DFT results

According to HISS, the (11-20) surface of Mn2ZnC [R-3m] (4.2 Å film) (remark: doubtful: it includes the strain energy of another functional's geometry) has a surface formation energy of 1.8 J m⁻².
At the PET-MAD-S 1.6 (machine-learned potential) level, the (100) surface of In4SbSe3 [I4/mmm] (14.7 Å thick film) shows a surface formation energy of 0.3 J m⁻².
At the DFT (LDA) level, the (110) surface of ordered Ta2W0.5Mo0.5 [P4/mmm] (9.1 Å thick film) (remark: doubtful: it includes the strain energy of another functional's geometry) shows a surface formation energy of 2.9 J m⁻².
At the r2SCAN+D3(BJ)-ATM level, the (100) surface of Y2InSn2 [P4/mbm] (15.4 Å thick film) shows a surface formation energy of 0.9 J m⁻².
According to vdW-DF2, the (001) surface of Au5Cu6Zn [Immm] (11.8 Å thick film) (remark: doubtful: it includes the strain energy of another functional's geometry) has a surface formation energy of 0.6 J m⁻².
At the DFT (LDA) level, the (11-20) surface of NbPtCu [P-6m2] (6.5 Å thick film) (remark: doubtful: it includes the strain energy of another functional's geometry) shows a surface formation energy of 2.9 J m⁻².
At the hybrid DFT (HSE06) level, the (110) surface of Pt2Ni3 [I4/mmm] (5.7 Å thick film) (remark: doubtful: it includes the strain energy of another functional's geometry) shows a surface formation energy of 1.8 J m⁻².
At the MACE-MPA-0 (machine-learned potential) level, the (10-10) surface of Ti6Bi2P [P-62m] (12.5 Å thick film) shows a surface formation energy of 1.1 J m⁻².
According to PET-OMAD-S (machine-learned potential), the (100) surface of Ba2As [I4/mmm] (7.4 Å film) has a surface formation energy of 0.3 J m⁻².
At the PET-OMAD-S (machine-learned potential) level, the (101) surface of Ag2Cu3 [P4/nmm] (11.3 Å thick film) shows a surface formation energy of 1.5 J m⁻².
According to BEEF-vdW, the (010) surface of Pd2NiTe2 [Ibam] (22.5 Å film) (remark: doubtful: it includes the strain energy of another functional's geometry) has a surface formation energy of 0.2 J m⁻².
According to hybrid DFT (HSE06), the (100) surface of Sc3SnO [P4/mbm] (12.3 Å thick film) (remark: doubtful: it includes the strain energy of another functional's geometry) has a surface formation energy of 1.3 J m⁻².
According to SevenNet-0 (machine-learned potential), the (110) surface of full-Heusler VCo2Ga (8.0 Å thick film) has a surface formation energy of 1.6 J m⁻².
At the WC level, the (11-20) surface of BaLaPd2Sb2 [P-3m1] (4.6 Å thick film) (remark: doubtful: it includes the strain energy of another functional's geometry) shows a surface formation energy of 0.9 J m⁻².
According to DFT (PBEsol), the (100) surface of V5Mo2 [C2/m] (4.5 Å thick film) has a surface formation energy of 3.2 J m⁻².
At the SevenNet-l3i5 (machine-learned potential) level, the (100) surface of YScSi [I4/mmm] (8.3 Å thick film) shows a surface formation energy of 1.0 J m⁻².
At the DFT (r2SCAN) level, the (010) surface of SrPtIn [Pnma] (6.8 Å thick film) shows a surface formation energy of 0.8 J m⁻².
At the mBEEF level, the (001) surface of MgB2C2 [Pnnm] (5.5 Å thick film) (remark: doubtful: it includes the strain energy of another functional's geometry) shows a surface formation energy of 2.5 J m⁻².
At the vdW-DF2 level, the (11-20) surface of Y4InSnC2 [P-6m2] (7.1 Å thick film) (remark: doubtful: it includes the strain energy of another functional's geometry) shows a surface formation energy of 1.1 J m⁻².
At the PET-OMat-S (machine-learned potential) level, the (110) surface of MgYPd2 [P4/mmm] (9.5 Å thick film) shows a surface formation energy of 0.9 J m⁻².
At the PET-MAD-S 1.6 (machine-learned potential) level, the (100) surface of SrRhGa [P4/nmm] (13.1 Å thick film) shows a surface formation energy of 1.0 J m⁻².
According to r2SCAN+D3(BJ), the (100) surface of Cs2SnBrI3 [Immm] (11.5 Å thick film) (remark: doubtful: the k-mesh, or the interpolation on it, may be too coarse) has a surface formation energy of 0.1 J m⁻².
According to DFT (r2SCAN), the (100) surface of ordered RuGe0.5Si0.5 [P2_1] (9.5 Å thick film) has a surface formation energy of 1.9 J m⁻².
At the r2SCAN+SOC level, the (010) surface of Sc5MoN6 [C2/m] (9.3 Å thick film) (remark: doubtful: it includes the strain energy of another functional's geometry) shows a surface formation energy of 2.7 J m⁻².